Formula  Space group  expt.  Method  Remark  Result
Ca2Ti2SnO8  C2/m, monoclinic  -  SevenNet-0 (machine-learned potential)  -  shear modulus (Hill average) 40.19 GPa; Young's modulus (Hill average) 107.9 GPa; Poisson's ratio (Hill average) 0.342; longitudinal speed of sound in a polycrystal 6.410 km/s; transverse speed of sound in a polycrystal 3.140 km/s; elastic Debye temperature 443.8 K
AgAu3Hg4Se2S2  P1, triclinic  -  PET-MAD-S 1.6 (machine-learned potential)  doubtful: it relaxed to a cell whose proportions differ from the given one's by over 8%  shear modulus (Hill average) 4.59 GPa; Young's modulus (Hill average) 13.04 GPa; highest zone-centre vibration of the computed cell 329.3 cm⁻¹; energy of mixing from AgAu3Hg4S4 and AgAu3Hg4Se4 in the P-1 structure 0.974 meV/atom; Poisson's ratio (Hill average) 0.421; longitudinal speed of sound in a polycrystal 1.903 km/s
Y3Zn2Ga  C2/m, monoclinic  -  SevenNet-l3i5 (machine-learned potential)  -  shear modulus (Hill average) 22.80 GPa; Young's modulus (Hill average) 61.06 GPa; elastic constant C11 97.82 GPa; elastic constant C12 48.08 GPa; elastic constant C13 43.47 GPa; elastic constant C33 104.4 GPa
Cd4ZnHgS3Te3  Cm, monoclinic  -  Stillinger-Weber (force field)  -  shear modulus (Hill average) 24.23 GPa; Young's modulus (Hill average) 63.14 GPa; highest zone-centre vibration of the computed cell 391.8 cm⁻¹; energy of mixing from Cd4Hg2S3Te3 and Cd4Zn2S3Te3 in the Cm structure -4.371 meV/atom; Poisson's ratio (Hill average) 0.303; longitudinal speed of sound in a polycrystal 3.814 km/s
Ta4InSe4S4  F-43m  -  PET-MAD-S 1.6 (machine-learned potential)  -  shear modulus (Hill average) 18.69 GPa; Young's modulus (Hill average) 51.11 GPa; elastic constant C11 81.81 GPa; elastic constant C12 55.20 GPa; elastic constant C44 23.47 GPa; Poisson's ratio (Hill average) 0.367
MgAl2O4  Cmcm  MgAl2O4 (Fd-3m): Young's modulus = 260 GPa (ceramic), Debye temperature = 863 K (298 K, from elastic constants); MgAl2O4 (cubic, Fd-3m): shear modulus = 108.5 GPa; MgAl2O4 (spinel, Fd-3m): Poisson's ratio = 0.26 (polycrystal), longitudinal speed of sound = 9.95 km/s (mean value for mineral), transverse speed of sound = 5.68 km/s (mean value for mineral)  rigid-ion Morse (force field)  -  shear modulus (Hill average) 113.8 GPa; Young's modulus (Hill average) 293.6 GPa; Poisson's ratio (Hill average) 0.290; longitudinal speed of sound in a polycrystal 9.850 km/s; transverse speed of sound in a polycrystal 5.356 km/s; elastic Debye temperature 871.5 K
ordered Al0.75Ga0.25Sb0.75As0.25  R3m, rhombohedral  -  DFT-PBEsol  -  shear modulus (Hill average) 31.47 GPa; Young's modulus (Hill average) 79.74 GPa; highest zone-centre vibration of the computed cell 338.2 cm⁻¹; energy of mixing from Al3GaSb4 and Al3GaAs4 in the P-43m structure 22.54 meV/atom; Poisson's ratio (Hill average) 0.267; Vickers hardness (empirical estimate) 4.752 GPa
ordered RuGe0.125Si0.875  P4/mmm, tetragonal  -  SevenNet-l3i5 (machine-learned potential)  -  shear modulus (Hill average) 61.15 GPa; Young's modulus (Hill average) 170.5 GPa; elastic constant C11 348.1 GPa; elastic constant C12 237.7 GPa; elastic constant C13 221.0 GPa; elastic constant C33 357.2 GPa
Sc6BiSe3  P2_1/m, monoclinic  -  PET-OMat-S (machine-learned potential)  -  shear modulus (Hill average) 27.76 GPa; Young's modulus (Hill average) 72.93 GPa; Poisson's ratio (Hill average) 0.314; longitudinal speed of sound in a polycrystal 4.441 km/s; transverse speed of sound in a polycrystal 2.314 km/s; elastic Debye temperature 271.4 K
FeGa2Al6  P-62m  -  SevenNet-l3i5 (machine-learned potential)  -  shear modulus (Hill average) 11.68 GPa; Young's modulus (Hill average) 33.23 GPa; elastic constant C11 112.4 GPa; elastic constant C12 77.38 GPa; elastic constant C13 68.78 GPa; elastic constant C33 64.86 GPa
ordered YIn0.2Al0.8  P4/mmm, tetragonal  -  PET-OMAD-S (machine-learned potential)  -  shear modulus (Hill average) 31.80 GPa; Young's modulus (Hill average) 81.14 GPa; elastic constant C11 76.74 GPa; elastic constant C12 51.04 GPa; elastic constant C13 53.05 GPa; elastic constant C33 74.78 GPa
CoAg  P-3m1, trigonal  -  PET-OMat-S (machine-learned potential)  -  shear modulus (Hill average) 40.42 GPa; Young's modulus (Hill average) 109.3 GPa; elastic constant C11 198.8 GPa; elastic constant C12 112.1 GPa; elastic constant C13 72.82 GPa; elastic constant C33 194.2 GPa
La2Co2PbGe3Si2  C2, monoclinic  -  MACE-MPA-0 (machine-learned potential)  -  shear modulus (Hill average) 42.26 GPa; Young's modulus (Hill average) 109.4 GPa; highest zone-centre vibration of the computed cell 324.5 cm⁻¹; energy of mixing from LaCoGe2Si and LaCoPb2Si in the I4mm structure 45.98 meV/atom; Poisson's ratio (Hill average) 0.294; longitudinal speed of sound in a polycrystal 4.404 km/s
ordered Hg0.8Zn0.2Se0.4Te0.6  Imm2, orthorhombic  -  Stillinger-Weber (force field)  -  shear modulus (Hill average) 17.02 GPa; Young's modulus (Hill average) 45.69 GPa; Poisson's ratio (Hill average) 0.342; longitudinal speed of sound in a polycrystal 3.029 km/s; transverse speed of sound in a polycrystal 1.484 km/s; elastic Debye temperature 159.2 K
GaScAlN2P  Cm, monoclinic  -  PET-OMAD-S (machine-learned potential)  -  shear modulus (Hill average) 45.09 GPa; Young's modulus (Hill average) 120.2 GPa; highest zone-centre vibration of the computed cell 687.6 cm⁻¹; Poisson's ratio (Hill average) 0.333; longitudinal speed of sound in a polycrystal 6.952 km/s; transverse speed of sound in a polycrystal 3.478 km/s
YbAgIn2  Cmcm, orthorhombic  -  PET-OMat-S (machine-learned potential)  -  shear modulus (Hill average) 24.67 GPa; Young's modulus (Hill average) 65.71 GPa; highest zone-centre vibration of the computed cell 154.1 cm⁻¹; Poisson's ratio (Hill average) 0.332; longitudinal speed of sound in a polycrystal 3.279 km/s; transverse speed of sound in a polycrystal 1.646 km/s
ScZrIn  P6_3/mmc, hexagonal  -  PET-OMat-S (machine-learned potential)  -  shear modulus (Hill average) 36.30 GPa; Young's modulus (Hill average) 93.68 GPa; elastic constant C11 135.2 GPa; elastic constant C12 57.85 GPa; elastic constant C13 52.90 GPa; elastic constant C33 88.68 GPa
Pt4Ag  C2/m, monoclinic  -  PET-OMat-S (machine-learned potential)  -  shear modulus (Hill average) 48.09 GPa; Young's modulus (Hill average) 133.9 GPa; Poisson's ratio (Hill average) 0.392; longitudinal speed of sound in a polycrystal 3.819 km/s; transverse speed of sound in a polycrystal 1.610 km/s; elastic Debye temperature 215.5 K
Ni5Co6  C2/m, monoclinic  -  MACE-MPA-0 (machine-learned potential)  -  shear modulus (Hill average) 114.8 GPa; Young's modulus (Hill average) 293.5 GPa; highest zone-centre vibration of the computed cell 247.7 cm⁻¹; Poisson's ratio (Hill average) 0.279; longitudinal speed of sound in a polycrystal 6.471 km/s; transverse speed of sound in a polycrystal 3.586 km/s
Ba2ScTiO6  Fm-3m, cubic  -  MACE-MPA-0 (machine-learned potential)  -  shear modulus (Hill average) 66.99 GPa; Young's modulus (Hill average) 173.1 GPa; elastic constant C11 238.6 GPa; elastic constant C12 88.59 GPa; elastic constant C44 62.13 GPa; Poisson's ratio (Hill average) 0.292
ZrNi3Zn2  P-3m1, trigonal  -  MACE-MPA-0 (machine-learned potential)  -  shear modulus (Hill average) 22.30 GPa; Young's modulus (Hill average) 63.42 GPa; elastic constant C11 207.2 GPa; elastic constant C12 106.5 GPa; elastic constant C13 93.83 GPa; elastic constant C33 212.4 GPa
RhPtNiAl3  P4mm, tetragonal  -  SevenNet-0 (machine-learned potential)  -  shear modulus (Hill average) 25.62 GPa; Young's modulus (Hill average) 73.21 GPa; elastic constant C11 191.2 GPa; elastic constant C12 172.5 GPa; elastic constant C13 161.6 GPa; elastic constant C33 175.5 GPa
RhNiSi4  R-3m, rhombohedral  -  PET-OMat-S (machine-learned potential)  -  shear modulus (Hill average) 29.41 GPa; Young's modulus (Hill average) 82.91 GPa; elastic constant C11 190.9 GPa; elastic constant C12 121.6 GPa; elastic constant C13 140.5 GPa; elastic constant C33 189.1 GPa
WRu5Si4  P4/mmm  -  MACE-MPA-0 (machine-learned potential)  -  shear modulus (Hill average) 131.7 GPa; Young's modulus (Hill average) 346.7 GPa; elastic constant C11 545.4 GPa; elastic constant C12 181.1 GPa; elastic constant C13 212.8 GPa; elastic constant C33 520.9 GPa
Ta3MnRu2  P4/mmm, tetragonal  -  MACE-MPA-0 (machine-learned potential)  -  shear modulus (Hill average) 62.18 GPa; Young's modulus (Hill average) 169.8 GPa; elastic constant C11 357.2 GPa; elastic constant C12 185.0 GPa; elastic constant C13 180.8 GPa; elastic constant C33 201.7 GPa
Fe3PtNi2  Cmmm  -  EAM (force field)  -  shear modulus (Hill average) 45.26 GPa; Young's modulus (Hill average) 124.0 GPa; Poisson's ratio (Hill average) 0.370; longitudinal speed of sound in a polycrystal 4.370 km/s; transverse speed of sound in a polycrystal 1.983 km/s; elastic Debye temperature 294.5 K
ZnV2O6  Amm2  -  DFT-r2SCAN  -  shear modulus (Hill average) 16.45 GPa; Young's modulus (Hill average) 45.99 GPa; Poisson's ratio (Hill average) 0.398; longitudinal speed of sound in a polycrystal 5.446 km/s; transverse speed of sound in a polycrystal 2.241 km/s
Sr4Pd3AuZn4  Pm, monoclinic  -  PET-OMat-S (machine-learned potential)  -  shear modulus (Hill average) 19.17 GPa; Young's modulus (Hill average) 50.87 GPa; highest zone-centre vibration of the computed cell 148.7 cm⁻¹; energy of mixing from SrPdZn and SrAuZn in the Pnma structure 4.609 meV/atom; Poisson's ratio (Hill average) 0.327; longitudinal speed of sound in a polycrystal 3.337 km/s
Ti3Mo2Pt  Cmmm, orthorhombic  -  EAM (force field)  -  shear modulus (Hill average) 67.48 GPa; Young's modulus (Hill average) 179.1 GPa; Poisson's ratio (Hill average) 0.327; longitudinal speed of sound in a polycrystal 5.422 km/s; transverse speed of sound in a polycrystal 2.749 km/s; elastic Debye temperature 360.7 K
yttrium monoaluminate  Pmc2_1, orthorhombic  YAlO3 (perovskite structure, Pnma): longitudinal speed of sound = 8.12 km/s (polycrystal), transverse speed of sound = 4.57 km/s (polycrystal)  SevenNet-l3i5 (machine-learned potential)  -  shear modulus (Hill average) 78.95 GPa; Young's modulus (Hill average) 200.8 GPa; Poisson's ratio (Hill average) 0.272; longitudinal speed of sound in a polycrystal 7.233 km/s; transverse speed of sound in a polycrystal 4.048 km/s; elastic Debye temperature 597.9 K
ordered Hf0.75Zr0.25Cl2  Cm, monoclinic  -  MACE-MPA-0+D3(BJ) (machine-learned potential)  doubtful: it relaxed to a cell whose proportions differ from the given one's by over 8%  shear modulus (Hill average) 19.25 GPa; Young's modulus (Hill average) 49.88 GPa; highest zone-centre vibration of the computed cell 284.1 cm⁻¹; energy of mixing from ZrCl2 and HfCl2 in the Fmm2 structure -2.956 meV/atom; Poisson's ratio (Hill average) 0.296
Ni6Co4CuAl  Imm2, orthorhombic  -  MACE-MPA-0 (machine-learned potential)  -  shear modulus (Hill average) 92.06 GPa; Young's modulus (Hill average) 237.7 GPa; highest zone-centre vibration of the computed cell 313.0 cm⁻¹; energy of mixing from Ni6Cu5Al and Ni6Co5Al in the Immm structure 16.77 meV/atom; Poisson's ratio (Hill average) 0.291; longitudinal speed of sound in a polycrystal 6.097 km/s